Calculated properties

Calculations on S8 Si1 V4 (F4̄3m) with PET-OMat-S (machine-learned potential) yield a longitudinal speed of sound in a polycrystal of 5.816 km/s, a transverse speed of sound in a polycrystal of 3.219 km/s and an elastic Debye temperature of 414.8 K.
With PET-OMAD-S (machine-learned potential), we obtain for K2NbAsO6 (Fm-3m) a longitudinal speed of sound in a polycrystal of 8.412 km/s, a transverse speed of sound in a polycrystal of 5.124 km/s and an elastic Debye temperature of 745.3 K.